Calculated properties

We ran PET-OMAD-S (machine-learned potential) on Ca₄Pd₃PtIn₂ (P1) and found that its average volume per atom is 22 Å3/atom. When Rh₄CoAl₅ (P4/mmm) is calculated with PBEsol, the frequency of the lowest Γ-point optical mode (negative values denote imaginary frequencies) is 82.30 cm^-1. We ran PBEsol on Bi substituting for Ge in Ca4Ag3Ge (R-3m) (1 in 4) and found that its energy of substitution is -0.4 eV. We ran rVV10 on a neutral Se vacancy (site 4 of 4) in Hf3ZrS2Se6 (P1) (36-atom cell, from the pure elements) (remark: doubtful: it relaxed to a cell whose proportions differ from the given one's by over 8%) and found that its E_form is 2.9 eV. When a neutral vacant titanium site in TiRu₂IrCo₄ (C2/m) (32-atom supercell, elemental reference states) is calculated with r²SCAN, the E_form is -0.1 eV. We ran HSE06 on silicon-site phosphorus (next to 1 C) in GeSi₆C (Amm2) (substituted fraction x = 1/24) (remark: doubtful: it includes the strain energy of another functional's geometry) and found that its energy of substitution is 0.3 eV. When a thin (111)-oriented layer of Ir₆Al₂B (~9 Å thick, indexed on the ordered crystal's axes, outermost Al replaced by Cd) is calculated with HSE06, the density of electronic states g(E) within roughly 0.2 eV on either side of the Fermi level is 0.602 states/eV per atom. When indium-site cadmium in K₂InBiBr₆ (R3) (substituted fraction x = 1/4) is calculated with r²SCAN (remark: doubtful), the energy of substitution is 0.6 eV. We ran PET-OMat-S (machine-learned potential) on scandium-site gallium (site 2 of 2) in Sc₆As₅Te (C2/m) (substituted fraction x = 1/18) and found that its energy of substitution is 3.3 eV. When ordered Sn₀.₇₅Ge₀.₂₅Te (Amm2) is calculated with r2SCAN+rVV10, the average volume per atom is 31 Å3/atom. We ran HSE06 on the (100) face of LaNiGe₃ (I4mm) (8.7 Å thick film) (remark: doubtful: it includes the strain energy of another functional's geometry) and found that its E_surf is 0.9 J/m2. We ran PET-MAD-S 1.6 (machine-learned potential) on Au4Pd3 (Immm) and found that its Debye temperature (elastic) is 197.6 K. When a neutral germanium antisite on the gold site (next to 11 Au and 1 Ge) in Au₈Ge (I4/mmm) (27-atom host supercell) is calculated with HSE06, the density of electronic states g(E) within roughly 0.4 eV on either side of the Fermi level is 0.279 states/eV per atom. We ran PBEsol on Hf6Co4Si3Ge3 (Amm2) and found that its formation enthalpy is -0.8 eV/atom. When nitrogen-site arsenic (next to 1 Ge and 3 Si) in SnGe₂Si₃N₈ (R3̄m) (substituted fraction x = 1/16) is calculated with HSE06, the computed widest DOS gap near the Fermi level EF is 1.138 eV and the computed energy gap between occupied and unoccupied states is 1.138 eV. We ran WC on sulfur-site tellurium (next to 2 Sn and 1 Ti) in a sheet of TiSn₃S₂Se₆ (Te doping level: 25%) (remark: doubtful) and found that its electron affinity (EA) is 5.7 eV.